polar orthorhombic (Pca21) ZrO2 with Cd on 9.38% of the cation sites and compensating vacancies on 4.69% of the O sites, stress-free, one quasi-random Zr29Cd3O61 cell by PBEsol (remark: not checked against measurements; the polar phase is strongly distorted) => B_VRH 187 GPa, Hill shear modulus, G_H 71 GPa
P42/nmc Hf0.5Zr0.5O2 containing 6.25 cation% Sc, compensating O vacancies on 1.56% and further uncompensated O vacancies on 3.12% of the O sites, stress-free, one quasi-random Hf15Zr15Sc2O61 cell by r2SCAN+rVV10 (remark: not checked against measurements; the tetragonal cell is distorted, and is tetragonal only on average) => B_VRH 193 GPa, Hill shear modulus, G_H 72 GPa
polar orthorhombic (Pca21) Hf0.5Zr0.5O2 with Lu on 12.5% of the cation sites and Nb on 12.5% of the cation sites, stress-free, one quasi-random Hf12Zr12Lu4Nb4O64 cell by r²SCAN (remark: not checked against measurements) => B_VRH 190 GPa, Hill shear modulus, G_H 104 GPa
polar o-Hf0.5Zr0.5O2 co-doped with cation-site Al (3.12%) and anion-site F (1.56%), stress-free, one quasi-random Zr16Hf15AlO63F cell by HSE06 (remark: not checked against measurements) => B_VRH 204 GPa, Hill shear modulus, G_H 108 GPa
polar orthorhombic (Pca21) ZrO2 with La on 3.12% of the cation sites, Ga on 3.12% of the cation sites and compensating vacancies on 1.56% of the O sites, stress-free, one quasi-random Zr30LaGaO63 cell by HSE06 (remark: not checked against measurements) => B_VRH 191 GPa, Hill shear modulus, G_H 100 GPa
polar Pca2₁ ZrO2 with cation-site fractions of 12.5% Y and 6.25% Mo, stress-free, one quasi-random Zr26Y4Mo2O64 cell by r²SCAN (remark: not checked against measurements; uncertain, as one strain is very soft) => B_VRH 165 GPa, Hill shear modulus, G_H 87 GPa
polar orthorhombic (Pca21) ZrO2 with K on 6.25% of the cation sites and compensating vacancies on 4.69% of the O sites, stress-free, one quasi-random Zr30K2O61 cell by PBEsol (remark: not checked against measurements; a more distorted form of the stress-free polar phase is lower) => B_VRH 178 GPa, Hill shear modulus, G_H 85 GPa
monoclinic (P21/c) ZrO2 with Y on 12.5% of the cation sites and compensating vacancies on 3.12% of the O sites, with the dopants clustered on neighbouring sites, stress-free, Zr28Y4O62 cell by r2SCAN+rVV10 (remark: not checked against measurements) => B_VRH 189 GPa, Hill shear modulus, G_H 83 GPa